DFT results

Q: What does DFT-LDA give for Cs4Sn2Br3ClI4 (C2/m)?
A: The E_mix (ref. Cs2SnCl2I2 and Cs2SnBr2I2, both I4/mmm) is 1.096 meV per atom.